DFT results

* Hf2NiP in P21/m: r2SCAN reflectance at 450 nm 40 %, reflectance at 550 nm 42 %, reflectance at 633 nm 46 %, reflectance at 650 nm 47 %
* Pd3Au4In in Immm: r2SCAN unscreened plasma frequency 5.92 eV, √⟨v_F²⟩ 7.84 ×10⁵ m/s, ρ_0λ product 11.9 ×10⁻¹⁶ Ω m², ħω_p,min 5.26 eV, max. plasma freq. 6.25 eV, product of resistivity and electron mean free path along the most favourable axis 10.7 ×10⁻¹⁶ Ω m²
* RaZn2O3 in I4/mmm: r2SCAN conduction-band effective mass 0.23 m0
* Sc2ZrRh in P4/mmm: r2SCAN volume per atom 20.2 A^3/atom
* K2BrF8 in C2/m: HSE06 largest sphere-integrated F moment magnitude 0.48 Bohr magnetons
* Cs2KAuF6 in Fm-3m: r2SCAN occupation n_2p per F atom 5.7, occupied F 2p band center relative to the valence band maximum -3.01 eV
* C7H4AgBrO3 in P21/c: r²SCAN+rVV10 Bader volume averaged over Ag sites 19.9 Å³, Bader volume averaged over H sites 4.9 Å³, Bader volume averaged over C sites 8.8 Å³, Bader volume averaged over O sites 15.5 Å³, Bader volume averaged over Br sites 34.1 Å³
* PrCo3Ga2 in P6/mmm: r2SCAN (remark: metallic, and in good metals electrons carry most of the heat) Pugh's ductility index (B/G) 2.55, compressional wave velocity 4.70 km s⁻¹, transverse speed of sound 2.39 km s⁻¹, mean sound velocity v_m 2.67 km s⁻¹, Debye temperature (Θ_D) 319 K, κ_min 0.85 W/m-K